* rutile-structured TiO₂ with 2 aluminum substituted for titanium and 1 missing oxygen atom per 8 formula units, lowest-energy configuration found, relaxed to zero stress, space group Cm: PBEsol (remark: not checked against measurements; a lower form of the rutile cell exists) lowest non-acoustic phonon frequency at the gamma point (23-atom cell, LO-TO splitting omitted) 93 1/cm, highest long-wavelength optical phonon frequency (23-atom cell, no longitudinal-transverse splitting) 851 1/cm
* perovskite polymorph of BaZrO₃, (001) film, -2% epitaxial strain, I4/mcm structure: PBEsol (remark: not checked against measurements) lowest non-acoustic phonon frequency at the gamma point (20-atom cell, LO-TO splitting omitted) 83 1/cm, highest long-wavelength optical phonon frequency (20-atom cell, no longitudinal-transverse splitting) 806 1/cm
* (In, Cl) co-doped rutile TiO₂ with 1 In replacing Ti and 1 Cl replacing O in 8 formula units, lowest-energy configuration found, relaxed to zero stress, space group Cm: PBEsol (remark: not checked against measurements) lowest non-acoustic phonon frequency at the gamma point (24-atom cell, LO-TO splitting omitted) 49 1/cm, highest long-wavelength optical phonon frequency (24-atom cell, no longitudinal-transverse splitting) 786 1/cm
* anatase-type TiO₂ doped with 2 Ti-site Sb and 2 O-site N per 8 formula units, lowest-energy configuration found, zero stress, space group Pm: PBEsol (remark: not checked against measurements) lowest non-acoustic phonon frequency at the gamma point (24-atom cell, LO-TO splitting omitted) 23 1/cm, highest long-wavelength optical phonon frequency (24-atom cell, no longitudinal-transverse splitting) 896 1/cm